- PbBi [Pm-3m]: PBE+D3 (remark: doubtful) relative total energy (Cmmm phase taken as zero) 25.79 meV per atom
- Al2 In1 [P-3m1]: PET-OMAD-S (machine-learned potential) stiffness matrix element C11 75.60 GPa, stiffness matrix element C12 48.53 GPa, stiffness matrix element C13 42.61 GPa, stiffness matrix element C33 87.94 GPa, stiffness matrix element C44 -18.29 GPa